Simulation summary

1. HgZn2Te3 (#5): r2SCAN (remark: without LO-TO splitting) highest-frequency Γ mode without LO–TO splitting 186 cm^-1
2. BaGeAs2O8 (#12), +1% biaxial strain in the (001) plane: r2SCAN (remark: without LO-TO splitting) highest-frequency Γ mode without LO–TO splitting 928 cm^-1
3. L12 Pt3In (Pm-3m), +0.8% biaxial strain in the (111) plane: PBEsol (remark: without LO-TO splitting) highest-frequency Γ mode without LO–TO splitting 185 cm^-1
4. Cd2HgZnS4 (#115): Stillinger-Weber (force field) (remark: without LO-TO splitting) highest-frequency Γ mode without LO–TO splitting 439 cm^-1
5. LaYSc2Au4In4 (#12): r2SCAN (remark: without LO-TO splitting) highest-frequency Γ mode without LO–TO splitting 206 cm^-1
6. MgZn3S2Te2 (#5), -1.6% uniaxial strain along [100]: PET-OMat-S (machine-learned potential) (remark: without LO-TO splitting) highest-frequency Γ mode without LO–TO splitting 335 cm^-1
7. ICl3 (iodine trichloride) (#2), at 6 GPa: HSE06+D3 (remark: without LO-TO splitting) highest-frequency Γ mode without LO–TO splitting 385 cm^-1
8. CaLuLiS3 (C2/m): PET-MAD-S 1.6 (machine-learned potential) (remark: without LO-TO splitting) highest-frequency Γ mode without LO–TO splitting 410 cm^-1
9. LaIrZn (#187), +1.6% uniaxial strain along [1-100]: rev-vdW-DF2 (remark: without LO-TO splitting) highest-frequency Γ mode without LO–TO splitting 207 cm^-1
10. RbLi2As (#166): PBEsol (remark: without LO-TO splitting) highest-frequency Γ mode without LO–TO splitting 432 cm^-1
11. Ra2YBiO6 (C2/m): PBEsol (remark: without LO-TO splitting) highest-frequency Γ mode without LO–TO splitting 678 cm^-1
12. Zr2CSi (#26): PBEsol (remark: without LO-TO splitting) highest-frequency Γ mode without LO–TO splitting 454 cm^-1
13. KNaCaSn (#216): PET-OMat-S (machine-learned potential) (remark: without LO-TO splitting) highest-frequency Γ mode without LO–TO splitting 146 cm^-1
14. MoCo2 (#63), at 10 GPa: PBEsol (remark: without LO-TO splitting) highest-frequency Γ mode without LO–TO splitting 316 cm^-1
15. W2Ru3Pt3 (#187): PET-OMat-S (machine-learned potential) (remark: without LO-TO splitting) highest-frequency Γ mode without LO–TO splitting 230 cm^-1
16. ScHfN (P3m1): PBEsol (remark: without LO-TO splitting) highest-frequency Γ mode without LO–TO splitting 514 cm^-1